monoclinic Cr₁₂InLu₇O₄₈ in C2 by DFT (r2SCAN) → net spin moment 0.0 μ_B/atom